Calculations on rhombohedral Zr2IrCo [R-3m] with PBEsol yield a transverse speed of sound in a polycrystal of 2.105 km/s and an elastic Debye temperature of 276.9 K.
Calculations on Y2IrCo3 [R-3m] with PBEsol (remark: doubtful: it relaxed to a cell whose proportions differ from the given one's by over 8%) yield a density of states within about 0.2 eV of the Fermi level of 1.225 states/eV per atom, a spin polarisation near the Fermi level of -28.91 % and a largest spin moment on one atom of 0.743 μB.
Calculations on UPt4B [P6/mmm] (+1% biaxial strain in the (11-20) plane) with rMS-RPBEl (remark: doubtful: the cells may be in different spin or electronic states, so their differences needn't come from the stated change) yield a density of states within about 0.4 eV of the Fermi level of 0.920 states/eV per atom, a spin polarisation near the Fermi level of 64.01 % and a largest spin moment on one atom of 2.199 μB.
With r²SCAN+rVV10, we obtain for orthorhombic chromium monoboride a density of states within about 0.2 eV of the Fermi level of 0.599 states/eV per atom and a mean Fermi velocity of 3.634 10⁵ m/s.
Calculations on rhombohedral LiLuTe2 [R-3m] with r²SCAN yield a calculated band gap of 1.4 eV.
With r²SCAN, we obtain for tetragonal Rh5Pt [P4/mmm] a density of states within about 0.4 eV of the Fermi level of 1.373 states/eV per atom.
With HSE06+D3, we obtain for C6H14Fe2N4O4Se2 [P-1] (remark: doubtful) a mean electron effective mass of 8.44 m_e.
With LDA, we obtain for trigonal MoRuIrO6 [P-3m1] (P-3m1-ordered, unlike-pair fraction 0%) (remark: doubtful: it includes the strain energy of another functional's geometry) a formation energy of -1.4 eV/atom.
Calculations on orthorhombic Ru2Co3Ag3 [Pmm2] with SevenNet-l3i5 (machine-learned potential) yield a shear modulus (Hill average) of 19.29 GPa, a Young's modulus (Hill average) of 55.06 GPa, a Poisson's ratio (Hill average) of 0.427, a longitudinal speed of sound in a polycrystal of 3.862 km/s, a transverse speed of sound in a polycrystal of 1.377 km/s and an elastic Debye temperature of 191.8 K.
Calculations on orthorhombic CdAlCl5 [Immm] with PET-MAD-S 1.6 (machine-learned potential) yield a lowest optical phonon at the zone centre (negative if imaginary) of -73.75 cm⁻¹.
With PBEsol, we obtain for a 2D sheet of HfSn2S6 a mean electron effective mass of 0.56 m_e.
With GFN1-xTB (tight binding), we obtain for TaPt7 [Fm-3m] a shear modulus (Hill average) of 30.43 GPa, a Young's modulus (Hill average) of 86.94 GPa, an elastic constant C11 of 237.1 GPa, an elastic constant C12 of 186.2 GPa, an elastic constant C44 of 34.32 GPa and a Poisson's ratio (Hill average) of 0.429.
Calculations on face-centered cubic palladium with WC yield a density of states within about 0.2 eV of the Fermi level of 2.226 states/eV per atom and a mean Fermi velocity of 2.961 10⁵ m/s.
Calculations on tetragonal CrPt6Pb [P4/mmm] with WC (remark: doubtful: it includes the strain energy of another functional's geometry) yield a formation energy of -0.1 eV/atom.
Calculations on Zr2PtS6 [P-31m] with rev-vdW-DF2 yield a calculated band gap of 1.1 eV.
Calculations on hexagonal YMn6Sn4Ge2 [P6/mmm] with PBE yield a formation energy of -0.2 eV/atom.